DFT results

r2SCAN meta-GGA run on crystalline NiPd/HfSiO4, with 7 interfacial O atoms per nm² (remark: a learned potential made the glass) finished: metal work function after separation from the dielectric = 5.752 eV, work of adhesion Wad for rigid separation = 1.225 J m⁻²
r2SCAN meta-GGA run on CaSn on amorphous HfO2 (remark: a learned potential made the glass) finished: metal work function after separation from the dielectric = 2.759 eV, work of adhesion Wad for rigid separation = 2.067 J m⁻²
r2SCAN meta-GGA run on crystalline Ta3Pt on amorphous HfSiO4 with 4.5 O/nm² between them (remark: a learned potential made the glass) finished: metal work function after separation from the dielectric = 4.807 eV, work of adhesion Wad for rigid separation = 2.247 J m⁻²
r2SCAN meta-GGA run on Hf3Os on amorphous ZrO2 (remark: a learned potential made the glass) finished: metal work function after separation from the dielectric = 3.557 eV, work of adhesion Wad for rigid separation = 4.178 J m⁻²
r2SCAN meta-GGA run on largely disordered RuSc on amorphous ZrO2 with 4.5 O/nm² between them (remark: a learned potential made the glass) finished: metal work function after separation from the dielectric = 3.589 eV
r2SCAN meta-GGA run on IrPt/HfO2 (remark: a learned potential made the glass) finished: metal work function after separation from the dielectric = 5.275 eV, work of adhesion Wad for rigid separation = 1.599 J m⁻²
r2SCAN meta-GGA run on crystalline MoAlC2/HfO2 (remark: a learned potential made the glass) finished: metal work function after separation from the dielectric = 4.507 eV, work of adhesion Wad for rigid separation = 2.937 J m⁻²
r2SCAN meta-GGA run on crystalline Ta3W/HfSiO4, with 2 interfacial O atoms per nm² (remark: a learned potential made the glass) finished: metal work function after separation from the dielectric = 4.708 eV, work of adhesion Wad for rigid separation = 2.272 J m⁻²